Simulation summary

With r²SCAN, we obtain for a crystalline RuTi gate on Al2O3, interfacial oxygen 7 nm⁻² (remark: a learned potential made the glass; this method failed its lab check) a metal gate effective work function of 4.393 eV.

Calculations on the interface between Pd5In3 and AlGaN2(0001) with r²SCAN yield an interfacial energy of 1.77 J/m².

Calculations on a crystalline TiN gate on ZrO2, interfacial oxygen 7 nm⁻² with r²SCAN (remark: a learned potential made the glass; this method failed its lab check) yield a metal gate effective work function of 4.958 eV.

Calculations on β-(AlxGa1−x)2O3 (x = 0.25)/β-(AlxGa1−x)2O3 (x = 0.75) on β-Al1.5Ga0.5O3(001) with a dielectric-dependent hybrid+SOC (remark: this method failed a lab check: barrier for holes) yield an E_v(β-Al0.5Ga1.5O3) - E_v(β-Al1.5Ga0.5O3) of 0.252 eV.

Calculations on crystalline Ta3Ru on amorphous HfO2 with 7 O/nm² between them with r2SCAN with HSE06 band edges (remark: a learned potential made the glass; doubtful) yield a barrier height Φ_Bp of 3.857 eV.

With r²SCAN, we obtain for a crystalline VN gate on ZrO2, interfacial oxygen 7 nm⁻² (remark: a learned potential made the glass) a work function of the metal surface exposed by separating the interface of 6.690 eV.

Calculations on Au on H-terminated diamond(001) with r2SCAN with HSE06 band edges (remark: this method failed its lab check) yield a barrier height Φ_Bn of 4.96 eV and a barrier height Φ_Bp of 0.33 eV.

With r2SCAN with HSE06 band edges, we obtain for the interface between Pd and AlGaN2(000-1) (remark: this method failed its lab check) a barrier height Φ_Bn of 1.80 eV and a barrier height Φ_Bp of 2.38 eV.